When B bound to the Si vacancy in vanadium disilicide (VSi<sub>2</sub>) in #180 (B next to 5 Si and 5 V) is calculated with r2SCAN meta-GGA (remark: not checked against measurements), the vacancy trapping energy of interstitial boron neglecting zero-point energy (positive when trapping is favorable) is 2.24 eV and the E<sub>b</sub> of interstitial B to the vacancy (with ZPE, E<sub>b</sub> > 0 for attraction) is 2.31 eV.
We ran r2SCAN meta-GGA on vacancy-trapped boron in vanadium (V) in #229 (B next to 14 V) (remark: not checked against measurements; run without spin, though r2SCAN would give the crystal moments) and found that its vacancy trapping energy of interstitial boron neglecting zero-point energy (positive when trapping is favorable) is 2.31 eV and its E<sub>b</sub> of interstitial B to the vacancy (with ZPE, E<sub>b</sub> > 0 for attraction) is 2.38 eV.
We ran PBEsol on rescaled r2SCAN geometries on B bound to the N vacancy in Ti<sub>2</sub>AlN in #194 (B next to 6 Ti) (remark: not checked against measurements) and found that its vacancy trapping energy of interstitial boron neglecting zero-point energy (positive when trapping is favorable) is 2.93 eV and its trapping energy of interstitial boron at the vacancy (positive if trapping is favourable, including r2SCAN zero-point energy) is 2.88 eV.
We ran r2SCAN+rVV10 on rescaled r2SCAN geometries on B bound to the W vacancy in tungsten carbide (WC) in #187 (B next to 2 C) (remark: not checked against measurements) and found that its vacancy trapping energy of interstitial boron neglecting zero-point energy (positive when trapping is favorable) is 1.89 eV and its trapping energy of interstitial boron at the vacancy (positive if trapping is favourable, including r2SCAN zero-point energy) is 1.91 eV.
When B bound to the Zr vacancy in zirconium carbide (ZrC) in #225 (B next to 4 C, host C displaced off the lattice sites) is calculated with PBEsol on rescaled r2SCAN geometries (remark: not checked against measurements; the lone vacancy reconstructs, with host C displaced off the lattice sites), the vacancy trapping energy of interstitial boron neglecting zero-point energy (positive when trapping is favorable) is 4.04 eV and the trapping energy of interstitial boron at the vacancy (positive if trapping is favourable, including r2SCAN zero-point energy) is 4.07 eV.
We ran r2SCAN+rVV10 on rescaled r2SCAN geometries on B bound to the N vacancy in dititanium nitride (Ti<sub>2</sub>N) in #136 (B next to 6 Ti) (remark: not checked against measurements) and found that its vacancy trapping energy of interstitial boron neglecting zero-point energy (positive when trapping is favorable) is 1.92 eV and its trapping energy of interstitial boron at the vacancy (positive if trapping is favourable, including r2SCAN zero-point energy) is 1.92 eV.
We ran PBEsol on rescaled r2SCAN geometries on B bound to the Ta vacancy in Ta<sub>4</sub>N<sub>5</sub> in #87 (B next to 3 N) (remark: not checked against measurements) and found that its vacancy trapping energy of interstitial boron neglecting zero-point energy (positive when trapping is favorable) is 2.49 eV and its trapping energy of interstitial boron at the vacancy (positive if trapping is favourable, including r2SCAN zero-point energy) is 2.49 eV.